Calculated properties

formula  symmetry  system  experiment  theory  formation energy from the elements [eV/atom]
CoLu  Pm-3m  -  -  DFT (r2SCAN)  -0.2
KSc2Hf3B8O2  R-3m  -  -  DFT (r2SCAN)  -1.5
InSc5N5  P4/mmm  -  -  DFT-PBEsol  -1.8
Cd2SnSF4  R-3m  -  -  DFT (r2SCAN)  -1.9
Pd3Se6S2  R-3  -  -  DFT (r2SCAN)  -0.2
Ti4Cu3YO12  Im-3  -  -  r²SCAN+U  -2.7
Li2Ag8Pb5Mg5S20  I-4  -  -  DFT (r2SCAN)  -0.6
Al6Y2Ca  I4_1/amd  -  -  DFT (r2SCAN)  -0.5
olivine-type FeLiAsO4  -  -  -  r²SCAN+U  -1.8
Co2WNbBC  Pmc2_1  -  -  DFT-PBEsol  -0.4
Sn9Ca4Te13  I4/m  -  -  DFT (r2SCAN)  -0.8
Cs2CuTaSe4  P1  -  -  r²SCAN+rVV10  -1.1
Bi3Ga2IrO9  P-1  -  -  HSE06+D3  -1.3
V3Al3B12H  P-62m  no spin  -  DFT (r2SCAN)  -0.3
ordered SrSn0.5Ge0.5O3  I4/m  -  -  DFT (r2SCAN)  -2.5
alpha-Al4SiC4  -  -  -  DFT (r2SCAN)  -0.1
Mo12Mg11O48  P-1  -  -  r²SCAN+U  -2.3
Nd2O3  P-3m1  -  formation enthalpy -435.1 kcal/mol  r²SCAN0  -3.7
Al4Co2LaCa  P2_1/m  -  -  DFT (r2SCAN)  -0.4
GeSi4As  R-3m  -  -  r²SCAN+rVV10  0.0
Tm2BaO4  Cmcm  -  -  DFT (r2SCAN)  -3.6
Sn2Zn5Cu4Na  P4/mbm  -  -  DFT (r2SCAN)  -0.1
GdCu31O48  R3  -  -  r²SCAN+U  -0.6
La6WO12  R-3  -  La6WO12 (phase not stated): formation enthalpy -6412 kJ/mol  r²SCAN+rVV10  -3.6
LiZn5Ta5O21S  Cc  -  -  r²SCANh  -2.4
Cs24Sn7Sb2Te23  P1  -  -  HSEsol  -0.9
BiTi2Sb3  Fmm2  -  -  DFT (r2SCAN)  -0.3
ordered InPSe1.5S2.5  P2_1  -  -  HSE06+D3  -0.4
GdAg4Cu4In3Ga4TeSe15  P1  -  -  r²SCAN+rVV10  -0.6
Al4MgAs4Te  Pca2_1  -  -  r²SCAN+rVV10  -0.7
Cu2S  Cmcm  -  Cu2S (phase not stated): formation enthalpy -81.2 kJ/mol (298 K)  DFT (r2SCAN)  -0.2
Cs4TeO5  I4  -  -  DFT (r2SCAN)  -1.5